First-principles data

## WMo2 [Fmmm], (001) surface, 6.7 Å film
PW91 results
surface energy: 2.98 J m-2

## Al2GeI2, two-dimensional (2D) nanosheet
DFT-PBE results
electronic density of states near the Fermi level (within about 0.4 eV): 0.238 states/eV per atom

## 6H-ZnS, neutral antisite zinc on the sulfur sublattice (site 1 of 3), 36-atom supercell
WC results
remark: doubtful: a missing or small moment may come from starting with too little spin, or none
total magnetization of the cell: 0.000 Bohr magnetons
maximum local spin moment: 0.000 Bohr magnetons

## delta1-MoN(11-20), 4.3 Å thick layer
DFT (LDA) results
electronic density of states near the Fermi level (within about 0.2 eV): 0.752 states/eV per atom

## monoclinic ordered MoSe0.5S1.5 [Cm, No. 8], two-dimensional (2D) nanosheet, 1-layer slab
HSE06@PBE results
EA: 3.60 eV

## cubic CeB6(111) [Pm-3m, No. 221], 4.7 Å thick layer
DFT-r2SCAN results
remark: doubtful
electronic density of states near the Fermi level (within about 0.2 eV): 0.320 states/eV per atom
spin polarization around the Fermi energy: 67.65 %

## BiSbTe3 [P21/m]
PET-OMat-S+D3(BJ) (machine-learned potential) results
enthalpy of formation: -0.18 eV atom⁻¹

## FePCl [Pmn21]
DFT-PBE results
enthalpy of formation: -0.36 eV atom⁻¹

## tetragonal ZrTiHf2C2N2 [P4/mmm, No. 123], neutral missing titanium atom, 32-atom supercell, elemental reference states
DFT-r2SCAN results
energy of formation: 4.15 eV

## trigonal ordered ZnSe0.5Te0.5(11-20) [P3m1, No. 156], 6.2 Å thick layer
DFT (LDA) results
EA: 3.61 eV

## Ga3TeSe2, two-dimensional (2D) nanosheet
HSE06@PBE results
calculated energy gap: 2.34 eV

## chalcopyrite AgGaTe2(110), 6.7 Å thick layer
DFT-PBEsol results
mean NN distance: 2.612 Å
slab thickness between the outermost nuclei: 5.277 Å
shortest nearest-neighbor distance: 2.532 Å

## orthorhombic In6P5As [C222, No. 21], neutral missing phosphorus atom (site 1 of 3), 24-atom supercell
DFT-r2SCAN results
mean radial shift ⟨Δr⟩ of the defect's first neighbours (negative if inward): -0.151 Å
max. displacement of host atoms: 0.650 Å

## rhombohedral GeSb2STe3 [R3m, No. 160], two-dimensional (2D) nanosheet, N = 2 layers
DFT (LDA) results
cleavage energy: 0.45 J m-2

## orthorhombic BaSn(001) [Cmcm, No. 63], 9.5 Å thick layer
DFT-PBE results
electronic density of states near the Fermi level (within about 0.2 eV): 0.947 states/eV per atom

## Sr2PtAgAs2 [P-6m2]
DFT-PBEsol results
remark: doubtful
electronic density of states near the Fermi level (within about 0.4 eV): 0.331 states/eV per atom

## GaB5Sb3As3 [Cm]
r²SCAN+D3(BJ)-ATM results
electronic density of states near the Fermi level (within about 0.4 eV): 0.051 states/eV per atom

## rhombohedral Mg2AsCl(11-20) [R3m, No. 160], 8.7 Å thick layer
RPBE results
E_vac − E_VBM: 5.22 eV

## orthorhombic W3PdGe2Si3 [Fmm2, No. 42]
DFT-PBE results
enthalpy of formation: 0.03 eV atom⁻¹

## SnBiSbTe4 [R3m]
SCAN results
calculated energy gap: 0.23 eV

## tetragonal HfZrTiGeO8 [I-4, No. 82]
DFT-r2SCAN results
effective mass of electrons: 2.48 m_e

## Cu2AlInF8 [Immm]
DFT-PBE results
density ρ: 4.131 g/cm³
mean NN distance: 1.950 Å
lattice parameter a: 6.317 Å
lattice parameter b: 6.796 Å
lattice constant c: 7.881 Å
average bond length from In to its 6 closest atoms: 2.154 Å

## LiAgF4 [P21/c], (001) surface, 12.1 Å film
DFT-PBEsol results
E_vac − E_VBM: 8.40 eV

## cubic PdSe2(111), 11.0 Å thick layer
DFT-PBE results
mean NN distance: 2.529 Å
slab thickness between the outermost nuclei: 9.181 Å
shortest nearest-neighbor distance: 2.486 Å